First-principles data

bilayer ZnI2 in the CdI2 structure, parallel, AbC AbC stacked, stacking listed bottom to top, anions in uppercase | r2SCAN+rVV10 (remark: rough, as the fitted sliding curve is poor) | frequency of the shearing vibration between rigid layers: 11.8 1/cm